Simulation summary

compound; symmetry; functional; long-wave birefringence by independent particles on HSE06's bands; long-wave refractive index by independent particles on HSE06's bands
Cu3ScS3; R-3; HSE06 with independent particles, at long wavelengths; 0.145; 2.83